First-principles data

K2NiF4-type C2S [#139]
functional: r2SCAN+D3(BJ)-ATM
calculated largest E_g near the Fermi energy: 4.906 eV
calculated energy gap between occupied and unoccupied states: 4.906 eV

HfRhAs [#62], neutral arsenic monovacancy (V_As), 24-atom cell
functional: DFT-HSE06
near-Fermi-level density of states (DOS, window half-width ≈ 0.4 eV): 0.269 states/eV per atom